According to DFT (r2SCAN), a KZnBH₄Cl₂(100) slab (space group P2₁/m) (outermost layer half a layer of K, subsurface H and Cl) has a shift of the outer K atoms toward the vacuum, relative to the slab midplane of -0.45 angstrom.

According to DFT (r2SCAN), a Cr₃Mo₂C₂(001) slab (space group C2/m) (outermost layer Cr, subsurface Mo) has a vacuum work function of 4.28 eV.